First-principles data

compound & method & remark & reaction energy (each species adsorbed separately) [eV] \\
\hline
the reaction H2O* → OH* + H* on Ru(10-15) & rev-vdW-DF2 & not checked against measurements & -0.83 \\
MoO(CH3)Cl2* → Mo(CH3)Cl2* + O* on Mo(110) & optB88-vdW//rev-vdW-DF2 & this method puts whole depositions too far uphill; a bond is so stretched that an adsorbate may be little more than its pieces & -0.33 \\